First-principles data

Q: What does r2SCAN+rVV10 give for NiMnO2F2 [Cmmm] (remark: not the ground state)?
A: The ρ is 4.954 g/cm^3, the ⟨dNN⟩ is 1.896 Å, the a is 6.011 Å, the b is 6.869 Å, the lattice parameter c is 2.981 Å and the Ni-site bond length averaged over the 6 nearest neighbours is 1.968 Å.

Task: estimate the r2SCAN+rVV10 result for Ga3AsSeS2 [Cm].
Answer: ρ 4.392 g/cm^3, ⟨dNN⟩ 2.463 Å, a 6.279 Å, b 10.03 Å, lattice parameter c 5.749 Å and conventional unit-cell parameter β 116.9 °